DFT results

| formula | symmetry | system | functional | remark | result |
|---|---|---|---|---|---|
| AgAlSSe | Cc | Ag vacancy | r2SCAN with HSE06 band edges | further charges may be stable | no. of unpaired e⁻ (charge 0) 1; no. of unpaired e⁻ (charge -1) 0.00 |
| GeO$_8$Zr$_3$ | I$\bar{4}$2m | Nb replacing Zr, 2a site at (0, 0, 0) | r2SCAN with HSE06 band edges | - | no. of unpaired e⁻ (charge +1) 0.00; no. of unpaired e⁻ (charge 0) 1; no. of unpaired e⁻ (charge -1) 2 |
| wolframite-type ScNbO4 | P2/c | interstitial Sc | r2SCAN with HSE06 band edges | - | no. of unpaired e⁻ (charge +3) 0.00; no. of unpaired e⁻ (charge +2) 1; no. of unpaired e⁻ (charge +1) 2; no. of unpaired e⁻ (charge 0) 1; no. of unpaired e⁻ (charge -1) 0.00 |
| Nb$_2$O$_{14}$S$_3$ | Pna2$_1$ | Ta replacing Nb, 4a site at (0.06, 0.12, 0) | r2SCAN with HSE06 band edges | Its formation energy is below zero at every Fermi level, so either the crystal takes up this defect in bulk, or a competing phase that would limit it isn't listed | no. of unpaired e⁻ (charge +1) 1; no. of unpaired e⁻ (charge 0) 0.00 |
| AgInSeTe | I2$_1$2$_1$2$_1$ | Te vacancy | r2SCAN+rVV10 with HSE06 band edges | - | no. of unpaired e⁻ (charge +2) 0.00; no. of unpaired e⁻ (charge 0) 0.00; no. of unpaired e⁻ (charge -1) 1; no. of unpaired e⁻ (charge -2) 0.00 |
| Ag2InGaO4 | P-3m1 | N on O's site, site 2d at 1/3 2/3 0.42 | r2SCAN with HSE06 band edges | further charges may be stable | no. of unpaired e⁻ (charge 0) 1; no. of unpaired e⁻ (charge -1) 0.00 |
| Hf$_2$MgO$_5$ | Cmcm | Li replacing Mg | r2SCAN with HSE06 band edges | - | no. of unpaired e⁻ (charge +2) 1; no. of unpaired e⁻ (charge +1) 0.00; no. of unpaired e⁻ (charge 0) 1; no. of unpaired e⁻ (charge -1) 0.00 |
| 2H-molybdenum disulphide | - | Sb replacing Mo | r2SCAN+rVV10 with HSE06 band edges | - | no. of unpaired e⁻ (charge 0) 1; no. of unpaired e⁻ (charge -1) 0.00 |
| 1:2 ordered perovskite barium magnesium niobate | - | Al replacing Mg | r2SCAN with HSE06 band edges | further charges may be stable | no. of unpaired e⁻ (charge +1) 0.00; no. of unpaired e⁻ (charge 0) 1 |
| BiSnBS4 | P21 | S vacancy, site 2a at 0.1 0.48 0.92 | r2SCAN+rVV10 with HSE06 band edges | further charges may be stable | no. of unpaired e⁻ (charge +2) 0.00; no. of unpaired e⁻ (charge +1) 1; no. of unpaired e⁻ (charge 0) 0.00 |
| AgO$_4$VZn | I$\bar{4}$ | Zn vacancy | r2SCAN with HSE06 band edges | further charges may be stable | no. of unpaired e⁻ (charge -1) 1; no. of unpaired e⁻ (charge -2) 0.00 |
| tetragonal BTO | P4mm | As replacing O, crystallographic site 1b, atomic coordinates (0.5, 0.5, 0.04) | r2SCAN with HSE06 band edges | further charges may be stable; By its imaginary polar vibration the perfect crystal would distort at 0 K, and these numbers are for the undistorted form | no. of unpaired e⁻ (charge +3) 0.00; no. of unpaired e⁻ (charge 0) 1; no. of unpaired e⁻ (charge -1) 0.00 |
| Ba$_4$N$_4$Ti | P$\bar{1}$ | interstitial Ba | r2SCAN with HSE06 band edges | further charges may be stable | no. of unpaired e⁻ (charge +2) 0.00; no. of unpaired e⁻ (charge +1) 1 |
| ordered AgBSe$_{0.5}$S$_{1.5}$ | C2 | N replacing S, crystallographic site 2b, atomic coordinates (0, 0.3, 0.5) | r2SCAN with HSE06 band edges | - | no. of unpaired e⁻ (charge 0) 1; no. of unpaired e⁻ (charge -1) 0.00 |
| Al$_2$BaO$_{14}$P$_4$ | P$\bar{1}$ | Si replacing Al | r2SCAN with HSE06 band edges | - | no. of unpaired e⁻ (charge +1) 0.00; no. of unpaired e⁻ (charge 0) 1; no. of unpaired e⁻ (charge -1) 0.00 |
| ordered W$_{0.25}$Mo$_{0.75}$Se$_2$ | P$\bar{6}$m2 | Se vacancy, Wyckoff position 2h (1/3, 2/3, 0.44) | r2SCAN+rVV10 with HSE06 band edges | - | no. of unpaired e⁻ (charge 0) 0.00; no. of unpaired e⁻ (charge -1) 1 |